DFT results

r²SCAN run on RuNi₂Cu [P4/mmm, No. 123], (110) slab, 5.4 Å film finished: mean nearest-neighbour (NN) spacing = 2.462 angstrom, separation of the film's two opposite outermost atomic planes = 3.582 angstrom, minimum atomic pair distance r_min = 2.440 angstrom
PBEsol run on MgZrAl, (101̄0) slab, about 14 Å thick (on the ordered crystal's own axes), with Ga for the outermost Al finished: mean nearest-neighbour (NN) spacing = 2.818 angstrom, thickness between the outermost atoms = 11.75 angstrom, nearest-neighbour distance from a substitution site to the rest of the slab = 2.742 angstrom
r²SCAN run on Ga₄NP₂As [P3m1, No. 156], (112̄0) slab, 3.7 Å film finished: mean nearest-neighbour (NN) spacing = 2.135 angstrom, separation of the film's two opposite outermost atomic planes = 2.775 angstrom, minimum atomic pair distance r_min = 1.855 angstrom
r²SCAN run on Ba₃Au [Cmcm, No. 63], (110) slab, 12.6 Å film finished: mean nearest-neighbour (NN) spacing = 3.274 angstrom, separation of the film's two opposite outermost atomic planes = 11.48 angstrom, minimum atomic pair distance r_min = 3.133 angstrom
PBEsol run on HgSe [Pmmn, No. 59], (100) slab, 4.3 Å film finished: mean nearest-neighbour (NN) spacing = 2.525 angstrom, separation of the film's two opposite outermost atomic planes = 2.512 angstrom, minimum atomic pair distance r_min = 2.513 angstrom
PBEsol run on Al, (0001) slab, about 14 Å thick, with Ti for the outermost Al finished: mean nearest-neighbour (NN) spacing = 2.806 angstrom, thickness between the outermost atoms = 11.78 angstrom, nearest-neighbour distance from a substitution site to the rest of the slab = 2.794 angstrom
r²SCAN run on Ru₃Pt₅ [P4/mmm, No. 123], (110) slab, 7.7 Å film finished: mean nearest-neighbour (NN) spacing = 2.585 angstrom, separation of the film's two opposite outermost atomic planes = 5.734 angstrom, minimum atomic pair distance r_min = 2.506 angstrom
PBEsol run on Au3Ge2 [P-1], (100) surface, 14.7 Å film finished: mean nearest-neighbour (NN) spacing = 2.577 angstrom, separation of the film's two opposite outermost atomic planes = 13.61 angstrom, minimum atomic pair distance r_min = 2.530 angstrom
r²SCAN run on Sc₅Ru₄Au [P4/mmm, No. 123], (101) slab, 9.4 Å film finished: mean nearest-neighbour (NN) spacing = 2.645 angstrom, separation of the film's two opposite outermost atomic planes = 8.797 angstrom, minimum atomic pair distance r_min = 2.518 angstrom
PBEsol run on WCrB2 [I41md], (100) surface, 6.0 Å film finished: mean nearest-neighbour (NN) spacing = 1.981 angstrom, separation of the film's two opposite outermost atomic planes = 4.855 angstrom, minimum atomic pair distance r_min = 1.737 angstrom
r²SCAN run on UReB₄ [Cmmm, No. 65], (010) slab, 4.6 Å film finished: mean nearest-neighbour (NN) spacing = 1.999 angstrom, separation of the film's two opposite outermost atomic planes = 3.472 angstrom, minimum atomic pair distance r_min = 1.718 angstrom
r²SCAN run on BaPb3 [R-3m], (0001) surface, 14.3 Å film finished: mean nearest-neighbour (NN) spacing = 3.370 angstrom, separation of the film's two opposite outermost atomic planes = 11.24 angstrom, minimum atomic pair distance r_min = 3.173 angstrom
PBEsol run on KRhTe₂ [R3m, No. 160], (112̄0) slab, 8.2 Å film finished: mean nearest-neighbour (NN) spacing = 2.787 angstrom, separation of the film's two opposite outermost atomic planes = 6.931 angstrom, minimum atomic pair distance r_min = 2.530 angstrom
r²SCAN run on HfNb11 [Cmmm], (010) surface, 20.9 Å film finished: mean nearest-neighbour (NN) spacing = 2.802 angstrom, separation of the film's two opposite outermost atomic planes = 18.65 angstrom, minimum atomic pair distance r_min = 2.740 angstrom
PBEsol run on ScInMnSe3 [Cmcm], (110) surface, 7.4 Å film (remark: not the ground state) finished: mean nearest-neighbour (NN) spacing = 2.528 angstrom, separation of the film's two opposite outermost atomic planes = 6.788 angstrom, minimum atomic pair distance r_min = 2.367 angstrom
r²SCAN run on GeSi₃C₃Sn [Amm2, No. 38], (010) slab, 13.8 Å film finished: mean nearest-neighbour (NN) spacing = 1.974 angstrom, separation of the film's two opposite outermost atomic planes = 13.25 angstrom, minimum atomic pair distance r_min = 1.836 angstrom
r²SCAN run on D024 ZrPd3 [P63/mmc], (0001) surface, 16.1 Å film finished: mean nearest-neighbour (NN) spacing = 2.771 angstrom, separation of the film's two opposite outermost atomic planes = 13.85 angstrom, minimum atomic pair distance r_min = 2.738 angstrom
r²SCAN run on TiNb₂C₂ [C2/c, No. 15], (110) slab, 17.8 Å film finished: mean nearest-neighbour (NN) spacing = 2.104 angstrom, separation of the film's two opposite outermost atomic planes = 16.50 angstrom, minimum atomic pair distance r_min = 2.049 angstrom
r²SCAN run on In3GaP2Sb2 [R3m], (11-20) surface, 10.8 Å film finished: mean nearest-neighbour (NN) spacing = 2.570 angstrom, separation of the film's two opposite outermost atomic planes = 9.879 angstrom, minimum atomic pair distance r_min = 2.306 angstrom
r²SCAN run on Ti2AgCu3 [P3m1], (11-20) surface, 6.7 Å film finished: mean nearest-neighbour (NN) spacing = 2.488 angstrom, separation of the film's two opposite outermost atomic planes = 5.760 angstrom, minimum atomic pair distance r_min = 2.296 angstrom
r²SCAN run on FeSi-type PdAl, (110) slab, 10.3 Å film finished: mean nearest-neighbour (NN) spacing = 2.525 angstrom, separation of the film's two opposite outermost atomic planes = 9.560 angstrom, minimum atomic pair distance r_min = 2.496 angstrom
r²SCAN run on Ca₂MgCu₄ [I4/mcm, No. 140], (101) slab, 6.0 Å film finished: mean nearest-neighbour (NN) spacing = 2.543 angstrom, separation of the film's two opposite outermost atomic planes = 5.263 angstrom, minimum atomic pair distance r_min = 2.314 angstrom
r²SCAN run on Y2ScGe2 [P4/mbm], (100) surface, 14.5 Å film finished: mean nearest-neighbour (NN) spacing = 2.796 angstrom, separation of the film's two opposite outermost atomic planes = 13.39 angstrom, minimum atomic pair distance r_min = 2.553 angstrom
r²SCAN run on V3Mo2Ru [Cmmm], (010) surface, 19.2 Å film finished: mean nearest-neighbour (NN) spacing = 2.580 angstrom, separation of the film's two opposite outermost atomic planes = 17.20 angstrom, minimum atomic pair distance r_min = 2.509 angstrom